compound & symmetry & functional & result \\
\hline
MgCoO2 & P3m1 & SevenNet-0 (machine-learned potential) & Hill shear modulus 30.49 GPa; isotropic Young's modulus in the Voigt–Reuss–Hill (VRH) scheme 84.21 GPa; C11 162.1 GPa; C12 101.5 GPa; C13 91.93 GPa; C33 167.3 GPa \\
S₄SiTl₂Zn & C2/m & MACE-MPA-0 (machine-learned potential) & Hill shear modulus 13.68 GPa; isotropic Young's modulus in the Voigt–Reuss–Hill (VRH) scheme 35.19 GPa; Hill-averaged Poisson ratio 0.286; longitudinal wave velocity of the polycrystalline aggregate 2.835 km s⁻¹; transverse sound velocity v_t of the polycrystalline aggregate 1.552 km s⁻¹; elastic-constant Debye temperature T_D 181.1 K \\